DFT results

MnF2 (Pa-3) (T = 300 K) was studied in r2SCAN+U, where its cubic anharmonicity of the forces at classical thermal amplitudes as a percentage of the harmonic term equals 22, its 100 × τ_4ph⁻¹/τ_total⁻¹ for heat-carrying modes equals 12 and its 100 × κC/(κP + κC) equals 17.

HfSnSe4 (C2/m) (T = 300 K) was studied in r2SCAN+rVV10, where its cubic anharmonicity of the forces at classical thermal amplitudes as a percentage of the harmonic term equals 19, its 100 × τ_4ph⁻¹/τ_total⁻¹ for heat-carrying modes equals 11 and its 100 × κC/(κP + κC) equals 4.

Within r²SCAN, Sr2CaO3 (P-3m1) (T = 600 K) is found to have a cubic anharmonicity of the forces at classical thermal amplitudes as a percentage of the harmonic term of 21, a 100 × τ_4ph⁻¹/τ_total⁻¹ for heat-carrying modes of 12 and a 100 × κC/(κP + κC) of 9.

Within r2SCAN+rVV10, ordered BaSe0.2S0.8 (Immm) (T = 300 K) is found to have a cubic anharmonicity of the forces at classical thermal amplitudes as a percentage of the harmonic term of 19, a 100 × τ_4ph⁻¹/τ_total⁻¹ for heat-carrying modes of 8 and a 100 × κC/(κP + κC) of 5.

AgAlGeSe4 (I-4) (T = 300 K) was studied in r2SCAN+rVV10, where its cubic anharmonicity of the forces at classical thermal amplitudes as a percentage of the harmonic term equals 19, its 100 × τ_4ph⁻¹/τ_total⁻¹ for heat-carrying modes equals 16 and its 100 × κC/(κP + κC) equals 4.

cubic perovskite RbCoF3 (T = 300 K) was studied in r2SCAN+U, where its cubic anharmonicity of the forces at classical thermal amplitudes as a percentage of the harmonic term equals 25, its 100 × τ_4ph⁻¹/τ_total⁻¹ for heat-carrying modes equals 14 and its 100 × κC/(κP + κC) equals 8.

Within r²SCAN, LaYO2Te (I4mm) (T = 600 K) is found to have a cubic anharmonicity of the forces at classical thermal amplitudes as a percentage of the harmonic term of 21, a 100 × τ_4ph⁻¹/τ_total⁻¹ for heat-carrying modes of 18 and a 100 × κC/(κP + κC) of 7.

K2ThTeO6 (Fm-3m) (T = 600 K) was studied in r²SCAN, where its cubic anharmonicity of the forces at classical thermal amplitudes as a percentage of the harmonic term equals 20, its 100 × τ_4ph⁻¹/τ_total⁻¹ for heat-carrying modes equals 27 and its 100 × κC/(κP + κC) equals 15.

CsPt2Se3 (R-3m) (T = 600 K) was studied in r2SCAN+rVV10, where its cubic anharmonicity of the forces at classical thermal amplitudes as a percentage of the harmonic term equals 25, its 100 × τ_4ph⁻¹/τ_total⁻¹ for heat-carrying modes equals 17 and its 100 × κC/(κP + κC) equals 10.

SrAgF4 (I4/mcm) (at 300 K) was studied in r²SCAN, where its cubic anharmonicity of the forces at classical thermal amplitudes as a percentage of the harmonic term equals 24, its 100 × τ_4ph⁻¹/τ_total⁻¹ for heat-carrying modes equals 16 and its 100 × κC/(κP + κC) equals 8.

ZnInRhO4 (Imma) (T = 300 K) was studied in r²SCAN, where its cubic anharmonicity of the forces at classical thermal amplitudes as a percentage of the harmonic term equals 16, its 100 × τ_4ph⁻¹/τ_total⁻¹ for heat-carrying modes equals 5 and its 100 × κC/(κP + κC) equals 1.

Within r2SCAN+U, double perovskite Ca2CrTaO6 (T = 300 K) is found to have a cubic anharmonicity of the forces at classical thermal amplitudes as a percentage of the harmonic term of 14, a 100 × τ_4ph⁻¹/τ_total⁻¹ for heat-carrying modes of 6 and a 100 × κC/(κP + κC) of 7.

pyrochlore Lu2Mn2O7 (T = 600 K) was studied in r2SCAN+U, where its cubic anharmonicity of the forces at classical thermal amplitudes as a percentage of the harmonic term equals 18, its 100 × τ_4ph⁻¹/τ_total⁻¹ for heat-carrying modes equals 25 and its 100 × κC/(κP + κC) equals 32.

Sr3MgGeN4 (Pnna) (T = 300 K) was studied in r²SCAN, where its cubic anharmonicity of the forces at classical thermal amplitudes as a percentage of the harmonic term equals 15, its 100 × τ_4ph⁻¹/τ_total⁻¹ for heat-carrying modes equals 4 and its 100 × κC/(κP + κC) equals 10.

MnGa2TeSe3 (P1) (T = 300 K) was studied in r2SCAN+rVV10, where its cubic anharmonicity of the forces at classical thermal amplitudes as a percentage of the harmonic term equals 19, its 100 × τ_4ph⁻¹/τ_total⁻¹ for heat-carrying modes equals 9 and its 100 × κC/(κP + κC) equals 1.

rhombohedral AlF3 (T = 600 K) was studied in r²SCAN, where its cubic anharmonicity of the forces at classical thermal amplitudes as a percentage of the harmonic term equals 19, its 100 × τ_4ph⁻¹/τ_total⁻¹ for heat-carrying modes equals 13 and its 100 × κC/(κP + κC) equals 9.